Calculated properties

crystal, system, method, remark, result
Si(110) surface with all other surface sites capped by H, "reaction Si2H6(g) → Si2H5* + H* (dissociative adsorption) at two bonded surface atoms (bare Ge and bare Ge), A = 1.25 nm² per surface cell", rev-vdW-DF2//r2SCAN+rVV10, r2SCAN+rVV10 missed its lab check on barriers, activation barrier (from the adsorbed state) 0.72 eV; transition-state energy (relative to the separated reactants) 0.33 eV; reverse barrier 1.83 eV; overall barrier (largest rise from any state to a later one) 0.72 eV
"methylated amorphous SiO2 (a model of SiOCH), with 2.8 Si-CH3 and 1.4 OH per nm²", "reaction O-H* + hexyne → O-(hexyne·H)* (hexyne = 3-hexyne), 1.45 nm² cell", r2SCAN+rVV10, this method missed its lab check on barriers; one patch of a glass that a learned potential made; the slab may have a lower form, activation barrier (from the adsorbed state) 2.01 eV; transition-state energy (relative to the separated reactants) 1.25 eV
Nb(110) with 0.8 Cl per nm² on its terrace, "etch step *NbOCl + *Cl → NbOCl2(g) (the Nb is an adatom, and takes Cl from the terrace), 1.23 nm² cell", r2SCAN+rVV10, not checked against measurements; the saddle may be that of another motion, activation barrier 0.54 eV; reverse barrier (from an intermediate) 0.35 eV
"GaN(10-10), with one NH2 on each top Ga and one H on each top N", "reaction N-GaMe2* + NH3 → N-GaMe(NH2)* + CH4 (co-reactant's ligand exchange; following N-H* + GaMe3 → N-GaMe2* + CH4; the grafted Ga is bonded to one N and one NH2 of the surface), 0.99 nm² cell", rev-vdW-DF2//r2SCAN+rVV10, r2SCAN+rVV10 missed its lab check on barriers, activation barrier (from the adsorbed state) 1.98 eV; transition-state energy (relative to the separated reactants) 1.56 eV; reverse barrier (from the adsorbed products) 1.91 eV
Si(110) slab with one H adsorbed on each Si atom of the top layer, "reaction Si-H* + MoO2Cl2 → Si-MoO2Cl* + HCl, A = 1.25 nm² per cell", HSE06-D3(BJ)//r2SCAN+rVV10, "r2SCAN+rVV10 missed its lab check on barriers; a higher saddle may lie on the way; a spin crossing wasn't calculated; from a constrained structure, not a true saddle", activation barrier (from the adsorbed state) 0.72 eV; transition-state energy (relative to the separated reactants) 0.21 eV
Ir(111) at a terrace loading of 1.0 Cl/nm², "etch step *IrCl2 + *Cl → IrCl3(g) (the Ir is an adatom, and takes Cl from the terrace), surface area of 1.02 nm² per cell", RPBE//r2SCAN+rVV10, not checked against measurements; a lower path may exist; a structure isn't fully relaxed; other bonds change too, activation barrier (from the start of the path) 0.29 eV; reverse barrier (from the adsorbed products) 0.08 eV
"hydroxylated monoclinic ZrO2(-111), with 4.5 bridging OH per nm²", "reaction C2H3O2* + H2 → AcOH + H* at a full inhibitor layer of acetic acid (bound by AcOH + OH* → C2H3O2* + H2O; 4.5 per nm²), 1.33 nm² cell", ωB97M-V//r2SCAN+rVV10, r2SCAN+rVV10 missed its lab check on layers' densities and losses; an unconfirmed saddle, activation barrier (from the adsorbed state) 1.33 eV; transition-state energy (relative to the separated reactants) 1.08 eV
bare Co(0001), "reaction MoO2Cl2 → MoOCl2* + O*, 0.84 nm² cell", r2SCAN+rVV10, this method missed its lab check on barriers, activation barrier (from the adsorbed state) 0.75 eV; transition-state energy (relative to the separated reactants) -2.00 eV
otherwise clean silicon(001)-2×1 with one gallium atom in the nearest like top site not bonded to the site, "reaction H* + H* → H2(g) (recombinative desorption) at neighbouring atoms of two dimers in one row (Si-H and Si-H), A = 2.36 nm² per surface cell", r2SCAN+rVV10, this method missed its lab check on barriers; a bare dimer is flat rather than buckled in some state, activation barrier 2.24 eV; reverse barrier (from the adsorbed products) 0.11 eV
amorphous HfO2 with 6.7 OH per nm², "reaction OH* + iPrOH → OiPr* + H2O (iPrOH = isopropanol), 1.19 nm² cell", r2SCAN+rVV10, this method missed its lab check on barriers; one patch of a glass that a learned potential made, activation barrier (from the adsorbed state) 0.56 eV; transition-state energy (relative to the separated reactants) -0.69 eV
β-Si3N4(0001) with 6.0 Cl and 6.0 NH per nm², "etch step (*N)2(*NH)SiCl + HF(g) + HF(g) → (*N)2(*NH)SiF + HCl(g) + HF(g) (HF replacing Cl, with a second HF as the proton's relay), 1.50 nm² cell", rev-vdW-DF2//r2SCAN+rVV10, r2SCAN+rVV10 missed its lab check on barriers, activation barrier (from the adsorbed state) 1.50 eV; transition-state energy (relative to the separated reactants) 0.98 eV; reverse barrier (from the adsorbed products) 1.97 eV
H-free amorphous silicon oxycarbide with 9 at.% C (Si42C10O64 model), "reaction Si-O + H2O → Si-OH + H-O of one molecule with one Si-O bond, at the bond giving the lowest saddle point located", PBE0-D3(BJ) on r2SCAN+rVV10 geometries, "barely checked against measurements; the glass is a bond-switching model; probably about 0.2 eV too low, to judge by coupled cluster on molecules", activation barrier (from the molecule's lowest state beside the bond) 0.33 eV
clean TiN (100) facet, "reaction SiMe2(nBu)(NMe2) → SiMe2(nBu)* + NMe2* (SiMe2(nBu)(NMe2) = butyl(dimethylamino)dimethylsilane), A = 1.16 nm² per cell", rev-vdW-DF2//r2SCAN+rVV10, r2SCAN+rVV10 missed its lab check on barriers; crowded by its periodic images, activation barrier (from the adsorbed state) 1.31 eV; transition-state energy (relative to the separated reactants) 0.07 eV
amorphous WO3 with 4.1 OH/nm² (model of the native oxide on W), "reaction C3H9Si* + H2 → C3H10Si + H* at a full inhibitor layer of (dimethylamino)trimethylsilane (bound by SiMe3(NMe2) + H* → SiC3H9* + C2H7N; 2.7 per nm²), A = 1.46 nm² per cell", optB88-vdW//r2SCAN+rVV10, r2SCAN+rVV10 missed its lab check on layers' densities and losses; a higher saddle may lie on the way; one patch of a glass that a learned potential made, activation barrier (from the adsorbed state) 2.29 eV; transition-state energy (relative to the separated reactants) 2.18 eV
clean Ru(0001), "reaction C6H15O3Si* + H2 → Si(nPr)(OMe)3 + H* at a full inhibitor layer of trimethoxy(propyl)silane (bound by Si(nPr)(OMe)3 → SiC6H15O3* + ½ H2; 1.9 per nm²), A = 1.57 nm² per cell", RPBE//r2SCAN+rVV10, r2SCAN+rVV10 missed its lab check on layers' densities and losses; a barrierless path may exist; a higher saddle may lie on the way; the adsorbed molecule has a nearly broken bond; the reference surface relaxed to a lower form, activation barrier (from the adsorbed state) -0.10 eV
4H-SiC(0001) with single-bilayer steps and hydrogen passivation everywhere but the reaction site, "reaction C2H2(g) → C2H2* (addition to dangling bonds; one C atom bonds to the bare site) at a bare C atom at a step's edge, adjacent C-H group, surface supercell of 2.62 nm²", HSE06-D3(BJ)//r2SCAN+rVV10, r2SCAN+rVV10 missed its lab check on barriers, activation barrier (from the adsorbed state) 0.31 eV; transition-state energy (relative to the separated reactants) 0.06 eV; reverse barrier 1.17 eV; overall barrier (largest rise from any state to a later one) 0.31 eV
(10-10) face of AlN with no preadsorbed species, "etch step ClF3(g) → ClF (on 1 N) + 2 F (each on 1 Al) (ClF3 breaking its Cl-F bond), simulation cell of 0.93 nm²", r2SCAN+rVV10, not checked against measurements; a spin crossing wasn't calculated; no saddle was found, activation barrier (from the start of the path) 0.00 eV
clean Mo(110), "reaction Mo(PhEt)2 → C16H19Mo* + H* (by C-H scission; Mo(PhEt)2 = bis(ethylbenzene)molybdenum) at a full inhibitor layer of pyridine (bound by pyridine → C5H4N* + ½ H2; 4.6 per nm²), less one molecule per cell,, A = 1.54 nm² per cell", rev-vdW-DF2//r2SCAN+rVV10, not checked against measurements; a spectator ligand has slipped on or left its metal, activation barrier (from the adsorbed state) 1.79 eV
amorphous TiO2 with 4.1 OH per nm², "reaction C4H9S* + H* → BuSH at a full inhibitor layer of butanethiol (bound by BuSH + OH* → C4H9S* + H2O; 2.7 per nm²), 1.46 nm² cell", r2SCAN+rVV10, this method missed its lab check on layers' densities and losses; a higher saddle may lie on the way; one patch of a glass that a learned potential made; the reference surface relaxed to a lower form, activation barrier 0.85 eV
"2×1-reconstructed Si(001), otherwise H-terminated", "reaction Si2H6(g) → SiH3* + SiH3* (dissociative adsorption; SiH3 goes to the P atom and SiH3 to the Si atom) at the two atoms of one dimer (bare Si and bare P), A = 2.36 nm² per surface cell", HSE06-D3(BJ)//r2SCAN+rVV10 with a ωB97M-V cluster correction, r2SCAN+rVV10 missed its lab check on barriers, activation barrier (from the adsorbed state) 0.68 eV; transition-state energy (relative to the separated reactants) 0.12 eV; overall barrier (largest rise from any state to a later one) 0.68 eV
"OH-terminated a-InGaZnO4, 6.9 OH/nm²", "etch step *Ga + *OH + HCl(g) → *Ga-Cl + H2O(g) (HCl turning OH into H2O, with its Cl going to Ga), surface area of 1.16 nm² per cell", r2SCAN+rVV10, "not checked against measurements; no saddle was found; one patch of a glass that a learned potential made; the barrier from the intact adsorbed state is unknown; the surface is metastable, as it has a lower form", "activation barrier (from the start of the path) 0.00 eV; overall barrier (largest rise from any state to a later one, desorption included) 0.70 eV"
clean W(110), "reaction Cl* + SiMe3* → SiMe3Cl (ligand's removal by a reducing agent's fragment; following SiMe3Cl → SiMe3* + Cl*; the grafted Si is bonded to three W of the surface), A = 1.13 nm² per surface cell", r2SCAN+rVV10, not checked against measurements; a higher saddle may lie on the way, "activation barrier 2.28 eV; reverse barrier (from the adsorbed products) 0.37 eV; overall barrier (largest rise from any state to a later one, desorption included) 2.62 eV"
otherwise clean 2×1-reconstructed Si0.75Ge0.25(001), "reaction Cl* + H* → HCl(g) (recombinative desorption) at neighbouring atoms of two dimers in one row (Si-Cl and Si-H), A = 2.41 nm² per surface cell", RPBE//r2SCAN+rVV10, r2SCAN+rVV10 missed its lab check on barriers; no saddle was found; one random arrangement of the alloy, activation barrier 2.09 eV
bare α-Al2O3 surface with (0001) orientation, "reaction MoF6 → MoF5* + F* (dissociative adsorption), A = 1.37 nm² per surface cell", r2SCAN+rVV10, this method missed its lab check on barriers; a barrierless path may exist; a lower path may exist; the path was followed in a higher electronic state; the saddle covers only part of the step; the saddle may be that of another motion; the surface has already gained unpaired spins, activation barrier (from the adsorbed state) 0.88 eV